Calculated properties

At the RPBE level, a Pd cluster with 4 atoms on θ-TaN(0001), the next N sites being fully occupied by NH (lowest-lying isomer found, unreacted with the support) (remark: the same calculation in r2SCAN+rVV10 missed its lab check; a lower flat form between the capping groups may have been missed; rests on an intact structure that is metastable against reacting with the surface; a cluster changed between flat and heaped in this method; an idealized termination) shows an energy to split into adsorbed clusters of 2 and 2 atoms of 3.03 eV.